Calculated properties

Compound & Space group & System & Method & Remark & Result \\
\hline
Nb2Co2SiGe & P-4m2 & -1.2% uniaxial strain along [001] & MS-PBEl & - & reciprocal of the direction-averaged inverse hole effective mass 0.587 m_0; energy relative to the unstrained structure 2.097 meV per atom; uniaxial stress σ (positive in tension) -3.690 GPa \\
C10H8I2N2Pt & C2/c, monoclinic & at 2 gigapascals & HSE06+D3 & doubtful & reciprocal of the direction-averaged inverse hole effective mass 2.163 m_0 \\
La2Zr2O7 & Fd-3m, cubic & +2% equibiaxial strain in (001) & GGA-PBEsol & - & reciprocal of the direction-averaged inverse hole effective mass 0.798 m_0; energy relative to the unstrained structure 10.20 meV per atom; average in-plane normal stress (+ tensile, − compressive) 5.697 GPa \\
cubic CaF2 & - & -3% equibiaxial strain in (110) & GGA-PBEsol & - & reciprocal of the direction-averaged inverse hole effective mass 1.790 m_0; energy relative to the unstrained structure 11.94 meV per atom; average in-plane normal stress (+ tensile, − compressive) -5.022 GPa \\
MgSb2O6 & C2/m & - & r²SCAN & doubtful & reciprocal of the direction-averaged inverse hole effective mass 3.851 m_0 \\
In2Al2B3N7 & Imm2, orthorhombic & - & TASK & doubtful & reciprocal of the direction-averaged inverse hole effective mass 0.769 m_0 \\
SrCaHf2O6 & P4/mmm, tetragonal & in the SrPbHf2O6 lattice & rev-vdW-DF2 & doubtful & reciprocal of the direction-averaged inverse hole effective mass 1.267 m_0 \\
ordered AlP0.5As0.5 & Pmn2_1, orthorhombic & -1.2% strain applied along the [010] axis & OFR2 & - & reciprocal of the direction-averaged inverse hole effective mass 0.410 m_0 \\
Zn2STe & I-42d & - & DFT-LDA & - & reciprocal of the direction-averaged inverse hole effective mass 0.294 m_0; VRH shear modulus G 27.30 GPa; Young's modulus E in the Hill approximation 72.22 GPa; elastic modulus C11 91.80 GPa; elastic modulus C12 56.44 GPa \\
Sr2ScNbO6 & P4/mcc, tetragonal & - & r²SCAN & doubtful & reciprocal of the direction-averaged inverse hole effective mass 0.810 m_0 \\
MgNbOsAl & F-43m, cubic & - & DFT-LDA & doubtful: the gap is so narrow that the bands may be inverted & reciprocal of the direction-averaged inverse hole effective mass 0.502 m_0 \\
SnCd6Se5Te2 & R3m & - & GGA-PBEsol & doubtful: the gap is so narrow that the bands may be inverted & reciprocal of the direction-averaged inverse hole effective mass 0.747 m_0 \\